Simulation summary

r2SCAN meta-GGA gives MgCd₃ZnS₃Se₂ (P1, No. 1) (P1 ordering, 47% unlike pairs) an energy relative to the Cm order with 37% unlike pairs of -10.95 meV/atom.

r2SCAN meta-GGA predicts that InAl₂B₂As₅ (C2, No. 5) (Cm ordering, 53% unlike pairs) has an energy relative to the Cm order with 37% unlike pairs of -5.346 meV/atom.